{"formula": "NaCaMgInBr₆", "sg": "R3, No. 146", "xc": "HSE03+SOC", "computed band gap [eV]": 3.83}